Crystal & System & observed & Theory & Remark & Calculated energy band gap [eV] \\
\hline
2H-WSe$_{2}$ & under +3% shear between [11$\bar{2}$0] and [0001] & unstrained WSe2 (P63/mmc): band gap = 1.16 eV (single crystal, indirect, photocurrent spectroscopy) & GFN1-xTB (tight binding) & doubtful: it relaxed to a cell whose proportions differ from the given one's by over 8% & 1.3 \\